Calculated properties

## pristine GaAs(110), surface As atom (bonded to Ga, and to 2 O of the adsorbate; 1.4 Å above the adsorbate-free surface's top heavy atom) beside reacted O3 (split into O2 (on As and Ga) and O (on Ga)), adsorbate coverage of 0.74 per nm²
r²SCAN ΔSCF on r²SCAN+rVV10 geometries results
remark: its lab check passed, but had no case like this; other products may be lower
As 3d5/2 core-level shift excluding final-state screening, relative to the same line of the substrate: 1.62 eV